| Formula | Case | Theory | Remark | Bond distance R(Cl–W) [angstrom] | Cl–Si bond length to the surface [angstrom] | Vertical position with respect to the top non-H surface atom prior to adsorption [angstrom] |
|---|---|---|---|---|---|---|
| bare CoSi2(111), ending in a Si-Co-Si trilayer | Cl atom (bonded to W, and to Si of the surface; one of 3 alike) of intact adsorbed WCl5, coverage 0.91 per nm² | r2SCAN+rVV10 | may be in another magnetic state; at best metastable, as a reacted form is lower | 2.45 | 2.27 | 2.1 |